First-principles data

Crystal, Case, Method, Remark, Core-level Hf 4f7/2 binding-energy shift (relative to the substrate's own line) [eV]
bare monoclinic HfO2(-111), "surface Hf atom (bonded to 6 O, and to Cl of the adsorbate; 1.3 Å below the adsorbate-free surface's top heavy atom) beside intact adsorbed AlMe2Cl, coverage 0.76 per nm²", HSE06 ΔSCF on r2SCAN+rVV10 geometries, "its lab check passed, but had no case like this; less sure for a transition metal in a compound", 0.15